Calculated properties

Formula	Space group	System	Theory	Remark	Result	experimental value
(0001) CaZnSi surface	P6₃/mmc	-	r²SCAN	on (0001), N next to Ca, H to Ca and Si	ΔE‡_diss(NH₃*, r²SCAN) 0.60 eV; transition-state (TS) energy for NH₃ splitting at the r2SCAN level -0.26 eV; EFS(NH₃ dissociation, adjacent fragments, r²SCAN) -1.70 eV	-
GeH₂TeO₆	P1	-	r2SCAN+D4	-	net spin moment 0.00 Bohr magnetons per atom	-
MnTaO2N	Cc	-	r2SCAN+rVV10	-	incompressibility 191 GPa	-
Ca3SiO	Pm-3m	(110) surface	r2SCAN+rVV10	may be polar	surface energy σ 1.63 J/m²	-
tetragonal bismuth oxyiodide	P4/nmm	-	HSE06	-	calculated energy gap 2.32 eV	band gap 1.89 eV (298 K, indirect, optical absorption)
BaLu2Se4	Cmcm	-	r²SCAN	-	crystallographic density Dx 6.79 g/cm^3; crystal binding energy relative to isolated atoms 5.17 eV per atom	BaLu2Se4 (CaFe2O4 type, Pnma): density 6.97 g/cm³ (X-ray)
(1 0 2) NiPd₃Pt₂ surface	P4/mmm	-	r²SCAN	-	surface energy σ 1.80 J/m²	-
Ru₃Ir₂ZnSi₄	P2₁2₁2₁	-	r²SCAN	-	net spin moment 0.00 Bohr magnetons per atom	-
Hf4Ta8CuC10	P2/m	-	r²SCAN	-	volume 12.4 Å³ per atom	-
high-temperature barium metasilicate	-	point defect Hᵢ	the study of a defect in DD-RSH-CAM (with r2SCAN's lattice and size correction)	-	donor level below the CBM (DD-RSH-CAM) 2.56 eV; DD-RSH-CAM acceptor transition level of the defect relative to the valence band maximum 6.06 eV; DD-RSH-CAM energy separation between the deepest defect level and the nearer of the VBM and CBM 2.56 eV; ΔE_form(H_i, q = +1, EF = E_VBM) from DD-RSH-CAM with a H₂(g) reservoir -4.08 eV	-
Cs3K3Ba4Ta2O12	Cm	-	r2SCAN+rVV10	-	formation enthalpy -2.57 eV per atom	-
(0 0 1) InVO₂ surface	C2/m	-	PET-MAD	-	adsorption energy of intact H₂O from a machine-learned potential, with geometries optimized by the same potential -0.28 eV	-